{"formula": "gaseous W(CO)2(NH3)", "case": "name: amminedicarbonyltungsten", "xc": "ωB97X-D3(BJ)", "max Hirshfeld ρ_spin on one CO ligand": 0.15, "Hirshfeld spin population on the NH3 ligand": 0.04}
{"formula": "gaseous Ru(CO)2(CNMe)⁺", "case": "doublet, cation of: dicarbonyl(methyl isocyanide)ruthenium", "xc": "ωB97X-D3(BJ)", "max Hirshfeld ρ_spin on one CO ligand": 0.01, "Hirshfeld spin population on the methyl isocyanide ligand": 0.01}
{"formula": "gaseous Ru(CO)3(NCMe)⁻", "case": "doublet, anion of: (acetonitrile)tricarbonylruthenium", "xc": "ωB97X-D3(BJ)", "max Hirshfeld ρ_spin on one CO ligand": 0.24, "Hirshfeld spin population on the acetonitrile ligand": 0.14}
{"formula": "gaseous Ru(CO)3(N2)⁻", "case": "doublet, anion of: tricarbonyl(dinitrogen)ruthenium", "xc": "ωB97X-D3(BJ)", "max Hirshfeld ρ_spin on one CO ligand": 0.21, "Hirshfeld spin population on the dinitrogen ligand": 0.23}
{"formula": "gaseous Ru(CO)3(NH3)⁻", "case": "doublet, anion of: amminetricarbonylruthenium", "xc": "ωB97X-D3(BJ)", "max Hirshfeld ρ_spin on one CO ligand": 0.23, "Hirshfeld spin population on the NH3 ligand": 0.06}